{"formula": "BAlN2", "sg": "Pca21", "case": "+1.5% biaxial strain in the (001) plane", "xc": "TPSS", "average electron effective mass [m0]": 0.67}
{"formula": "half-Heusler TiPdGe", "xc": "DFT (LDA)", "average electron effective mass [m0]": 1.17}
{"formula": "Mg3P2O8", "sg": "Cmce", "case": "+2% biaxial strain in the (001) plane", "xc": "DFT-PBEsol", "average electron effective mass [m0]": 0.43}
{"formula": "YTaN2O", "sg": "P4mm, tetragonal", "xc": "TASK", "average electron effective mass [m0]": 0.31}
{"formula": "Ga2Al3AsSb4", "sg": "Cm, monoclinic", "case": "[010] axis strained uniaxially by +1%", "xc": "DFT-PBEsol", "average electron effective mass [m0]": 0.05}
{"formula": "orpiment (As2S3)", "sg": "P21/c, monoclinic", "xc": "rev-vdW-DF2", "average electron effective mass [m0]": 0.89}
{"formula": "SrZrSO6", "sg": "P312, trigonal", "xc": "TASK", "average electron effective mass [m0]": 0.82}
{"formula": "W2MoSe6", "sg": "P-6m2, hexagonal", "case": "at a pressure of 1.5 GPa", "xc": "HSE06+D3", "average electron effective mass [m0]": 0.49}
{"formula": "Li4Ba2SrCaP4", "sg": "C2/m", "xc": "DFT-PBEsol", "remark": "doubtful", "average electron effective mass [m0]": 0.44}
{"formula": "SrO2", "sg": "I4/mmm, tetragonal", "case": "at a pressure of 6 GPa", "xc": "DFT-r2SCAN", "average electron effective mass [m0]": 0.58}
{"formula": "LiLuS2", "sg": "R-3m, rhombohedral", "case": "(0001) in-plane biaxial strain of -1.5%", "xc": "DFT-PBEsol", "average electron effective mass [m0]": 0.39}
{"formula": "Ag2CaI4", "sg": "C2/m", "xc": "MGGAC", "average electron effective mass [m0]": 0.43}